Crystal & Case & Method & Remark & Energy of the transition state relative to the gas-phase reactant [eV] \\
\hline
reaction Mo(C$_6$H$_6$)(CO)$_3$* → Mo(cyclo[CCHCHCHCHCH])(CO)$_3$* + H* on Mo(110) precovered with 9.1 CO per nm² & supercell area of 1.75 nm² & optB88-vdW//rev-vdW-DF2 & the same calculation in rev-vdW-DF2 missed its lab check on clean surfaces' barriers; the barrier may be too high, as the path starts above the reactants' lowest state; any barrier to entering the layer is left out & -1.69 \\
the reaction CH3CH2OH* → CH3CHOH* + H* on Ru(0001) precovered with 1.3 dmbd per nm² & 1.59 nm² cell, dmbd: 2,3-dimethylbutadiene & optB88-vdW//rev-vdW-DF2 & the same calculation in rev-vdW-DF2 missed its lab check on clean surfaces' barriers; any barrier to entering the layer is left out & 0.04 \\